α-cristobalite SiO2(101) with 4.9 single silanols per nm², reaction O-SbCl2* + Te(SiMe3)2 → O-SbCl(Te(SiMe3))* + SiMe3Cl (ligand swap with a co-reactant; following O-H* + SbCl3 → O-SbCl2* + HCl; the grafted Sb is bonded to one O of the surface), 1.63 nm² cell by HSE06-D3(BJ)//r2SCAN+rVV10 (remark: not checked against measurements) => activation barrier (from the adsorbed state) 0.87 eV, transition-state energy (relative to the separated reactants) -0.33 eV, reverse barrier (from the adsorbed products) 1.10 eV, overall barrier (largest rise from any state to a later one, desorption included) 0.87 eV
first transition state in the aqueous oxidation of the Si-Si bond of SiH3-SiH3 (a cluster model of silicon) by H2O2, 4 further explicit waters, etchant at 1 mol/L, multistep oxidation; at this point: Si-O forms and 2 H transfers by B3LYP-D4/C-PCM => Si-Si distance (bond to the leaving group) 2.354 Å, magnitude of the imaginary frequency 658 cm-1